non-crystalline InGaZnO₄ formed by cooling at 3 kelvin per picosecond, H atom (neighbours In at 1.79 Å (which has 3 O), Ga at 1.95 Å (4 O); nearest O at 2.27 and 2.58 Å) at an O vacancy holding one H (charge -1; as H on metal; the missing O was bonded to 3 In; nearest metals In at 1.9 Å, In at 1.9 Å, In at 2.0 Å, Zn at 2.9 Å and Ga at 3.5 Å)
functional: LAK on r2SCAN geometries
remark: such values missed their lab check, which had only other elements; a learned potential made the glass; metals trap two of the electrons, and in HSE06 such forms are almost never as stable as charge +1; includes a lasting rearrangement of the glass
C_Q(²H): 0.054 MHz
EFG asymmetry parameter η: 0.31